Computed values

With r²SCAN, we obtain for gadolinium niobium boride (GdNb2B6) (P6/mmm, no. 191) a magnetic moment of 0.00 Bohr magnetons per atom.
Calculations on potassium technetium chloride (K2TcCl6) (P-3m1, no. 164) with r2SCAN+rVV10 yield a magnetic moment of 0.00 Bohr magnetons per atom.
With r²SCAN, we obtain for calcium palladium tin oxide (Ca16Pd3SnO24) (R-3, no. 148) a magnetic moment of 0.00 Bohr magnetons per atom.
With GGA-PBE, we obtain for B1 O5 Ti2 (C2/c, no. 15) a magnetic moment of 0.12 Bohr magnetons per atom.